At the PET-MAD-S 1.6 (machine-learned potential) level, CaZn3Ge2 (C2/m) shows a mean atomic volume of 18.6 Å^3/atom.
At the r2SCAN level, a (100) slab of Hf-Cu-Ga compound Hf<sub>2</sub>Cu<sub>2</sub>Ga (P4/mbm) (13.0 Å thick) shows a workfunction of 3.56 eV.
According to LDA, a (101) slab of Mn-Ag-Al compound Mn<sub>2</sub>AgAl<sub>3</sub> (P4/mmm) (10.7 Å thick) has an electronic DOS in a window of about ±0.2 eV centered on the Fermi energy of 0.603 states/eV per atom, a spin polarisation near the Fermi level of -20.52 % and a maximum site-projected spin moment of 3.988 μ_B.
At the PET-OMat-S (machine-learned potential) level, a (110) slab of Sr-Ni-In compound SrNiIn<sub>4</sub> (Cmcm) (12.9 Å thick) shows a surface energy γ of 0.63 J m-2.
At the HSE06 level, a (11-20) film of MgZn2P2 (about 8 Å thick (on the ordered crystal's own axes)) shows an electron affinity χ of 3.32 eV.
At the HSE06 level, neutral Va<sub>O</sub> (5-fold site) in cesium strontium niobium oxide (CsSr<sub>2</sub>Nb<sub>3</sub>O<sub>10</sub>) (P4/mmm) (32-atom supercell, referenced to the pure elements) (remark: doubtful: it includes the strain energy of another functional's geometry) shows a formation energy of 5.76 eV.
According to r²SCAN+rVV10, the (100) surface of K2NiCl4 (I4/mmm) (11.8 Å film) has an ionisation energy of 5.97 eV.
According to HSE06, neutral Va<sub>Ga</sub> (10-fold site) in Mg-Ga compound Mg<sub>7</sub>Ga<sub>4</sub> (P-6m2) (periodic cell with 33 atoms) has an electronic DOS in a window of about ±0.4 eV centered on the Fermi energy of 0.269 states/eV per atom.
At the HSE06 level, Ru substituting for Ir (13-fold site) in HfIr5Al4 (P4/mmm) (1 in 20) shows an electronic DOS in a window of about ±0.4 eV centered on the Fermi energy of 0.143 states/eV per atom.
According to r²SCAN+SOC, neutral Ir<sub>Ge</sub> (site 3 of 3) in iridium germanide (Ir<sub>5</sub>Ge<sub>7</sub>) (I4mm) (periodic cell with 36 atoms) has an electronic DOS in a window of about ±0.4 eV centered on the Fermi energy of 0.369 states/eV per atom.
According to PBEsol, MoIr5 (Amm2) has an electronic DOS in a window of about ±0.4 eV centered on the Fermi energy of 0.797 states/eV per atom.
At the HISS level, neutral Va<sub>C</sub> (site 1 of 2) in Ti<sub>2</sub>CN (P-1) (periodic cell with 24 atoms) shows an electronic DOS in a window of about ±0.4 eV centered on the Fermi energy of 0.260 states/eV per atom.